formula, method, remark, "desorption rate constant at 200 °C, log10(k/s⁻¹)", "desorption rate constant at 300 °C, log10(k/s⁻¹)", "desorption rate constant at 400 °C, log10(k/s⁻¹)"
SiH2Cl2 adsorbed on Rh(211), detailed balance with unit sticking on rev-vdW-DF2, this method missed its lab check on binding energies, 7.3, 8.8, 9.8